## crednerite (CuMnO$_{2}$)
r²SCAN+U results
m*$_{DOS}$ (electrons): 2.0 m₀
N$_{c}$ at room temperature: 6.8e+19 per cm³
ΔE to next CB (same spin): 1.68 eV
effective hole mass: 2.2 m₀
hole DOS mass m$_{dh}$: 5.3 m₀
effective valence band density of states (300 K): 3e+20 per cm³